Relaxed structures from a DFT study of Hg substituting for Al at the Σ9 (221)[1-10] symmetric tilt grain boundary in fcc Al; one Hg atom per 0.48 nm² of boundary, pulled along its normal at 0 K with the lateral lattice held, 80-site bicrystal 5.6 Å across at its narrowest with boundaries 14 Å apart

They can include metastable forms, forms that only their symmetry keeps from distorting, and reference structures, such as a clean host or a free molecule. Many lattices were held, and may come from another functional. Learned potentials proposed many of the starting structures, and made any amorphous part.

A periodic cell (78 Al and 2 Hg atoms), relaxed in RPBE with the lattice held, which leaves a tensile stress of 6.2 GPa along z:
80
Lattice="5.7459 0 0 2.8729 8.6188 0 0 0 31.9161" pbc="T T T"
Hg 4.298 5.415 0.154
Al 7.165 4.927 1.065
Al 2.85 7.463 1.789
Al 5.738 7.46 1.796
Al 1.423 1.38 2.125
Al 4.296 1.335 2.152
Al 2.877 3.632 3.273
Al 5.718 3.637 3.259
Al 4.298 6.098 3.985
Al 7.173 6.081 3.959
Al 5.738 8.589 4.543
Al 8.604 8.591 4.535
Al 1.426 2.321 5.415
Al 4.301 2.304 5.474
Al 2.863 4.746 6.174
Al 5.739 4.75 6.162
Al 4.3 7.17 6.826
Al 7.174 7.177 6.825
Al 2.859 0.938 7.6
Al 5.743 0.94 7.616
Al 1.425 3.37 8.334
Al 4.308 3.373 8.349
Al 2.866 5.753 9.123
Al 5.739 5.76 9.12
Al 4.301 8.18 9.787
Al 7.177 8.183 9.775
Al 2.867 2.007 10.475
Al 5.743 1.991 10.535
Al 4.303 4.341 11.408
Al 7.184 4.341 11.41
Al 2.868 6.849 11.99
Al 5.743 6.831 11.964
Al 1.45 0.674 12.69
Al 4.291 0.677 12.676
Al 5.746 2.929 13.824
Al 2.873 2.976 13.792
Al 4.302 5.466 14.154
Al 7.191 5.466 14.159
Al 2.879 8.001 14.883
Hg 5.744 7.52 15.789
Al 1.436 3.385 16.464
Al 4.305 3.374 16.465
Al 5.74 1.018 17.508
Al 2.865 1.181 17.823
Al 7.187 7.301 18.532
Al 4.288 7.297 18.551
Al 2.867 4.782 18.7
Al 5.74 4.789 18.691
Al 1.415 2.576 19.946
Al 4.32 2.571 19.941
Al 2.867 0.106 20.633
Al 5.737 0.118 20.661
Al 7.174 6.192 21.246
Al 4.299 6.199 21.273
Al 2.862 3.89 22.169
Al 5.738 3.899 22.204
Al 1.431 1.459 22.827
Al 4.297 1.46 22.836
Al 2.862 7.626 23.454
Al 5.741 7.625 23.456
Al 4.299 5.302 24.406
Al 7.177 5.301 24.41
Al 2.867 2.849 25.028
Al 5.734 2.848 25.036
Al 1.428 0.409 25.658
Al 4.302 0.419 25.695
Al 2.864 6.734 26.612
Al 5.739 6.73 26.593
Al 1.429 4.191 27.202
Al 4.299 4.203 27.23
Al 2.846 1.738 27.922
Al 5.751 1.734 27.918
Al 4.299 8.141 29.174
Al 7.172 8.148 29.165
Al 2.851 5.63 29.328
Al 5.75 5.632 29.313
Al 4.302 3.129 30.04
Al 1.427 3.296 30.361
Al 2.862 0.937 31.4
Al 5.732 0.927 31.4
